DFT results

| Crystal | Space group | System | Theory | Remark | Result |
|---|---|---|---|---|---|
| Nb-W compound NbW3 | Immm | - | PBEsol+DMFT | - | maximum dynamically screened moment of a d shell in the paramagnetic state 0.000 μ_B; max. instantaneous d moment 1.700 μ_B; quasiparticle mass enhancement 1.019 |
| Mg3Te2S | Cc | at a pressure of 1.5 GPa | r²SCAN | - | lattice parameter a 7.495 Å; b lattice parameter 13.02 Å; lattice parameter c 7.459 Å; ρ 3.480 g cm⁻³; mean nearest-neighbor separation 2.551 Å; smallest first-neighbour distance of tellurium 2.749 Å |
| Ta-Zr-Mo compound TaZr2Mo5 | I4/mmm | - | HISS | - | D(E) averaged from about 0.2 eV below to about 0.2 eV above EF 0.713 states/eV per atom |
| In4Se5S | Pm | - | TPSS | doubtful: it includes the strain energy of another functional's geometry | ΔEf -0.54 eV atom⁻¹ |
| SrBa4N2S2 | C2/m | - | SevenNet-0+D3(BJ) (machine-learned potential) | - | polycrystalline transverse sound velocity 1.759 km/s; Debye temperature from elastic constants 190.1 K |
| rock-salt ZnO | Fm-3m | uniaxial [001] strain of +1.5%, laterally clamped | r²SCAN | - | mean nearest-neighbor separation 2.139 Å; smallest first-neighbour distance of zinc 2.139 Å; maximum first-shell Zn–neighbour separation r_max 2.171 Å |
| MgZn5Se6 | P3m1 | - | r²SCAN | - | conduction-band effective mass 0.14 m0 |
| Ca2CN2Cl2 | C2/m | - | PET-OMAD-S (machine-learned potential) | - | ΔEf -1.62 eV atom⁻¹ |
| barium magnesium bismuth fluoride (BaMgBiF) | P4/nmm | under biaxial strain of +2% in the (001) plane, other dimensions fixed | r²SCAN+D3(BJ) | - | ε(0) 16.5 |
| GeBi2Te4 | R-3m | -1.2% uniaxial strain along [1-100] | r²SCAN+rVV10 | - | energy difference ΔE with respect to the unstrained lattice 0.879 meV atom⁻¹; longitudinal stress in uniaxial tension (+) or compression (−) -0.709 GPa |
| MgZn4Te5 | I-4 | - | r²SCAN | - | average electronic part of the relative permittivity 7.151; polarization-averaged long-wavelength refractive index 2.674; extraordinary minus ordinary refractive index -0.001 |
| Sn3SiGe4 | Pm | - | PET-OMat-S (machine-learned potential) | - | Γ-point frequency of the computational cell's topmost phonon branch 342.1 cm⁻¹; E_mix (ref. SnGe and SiGe, both Pmna) 28.93 meV atom⁻¹ |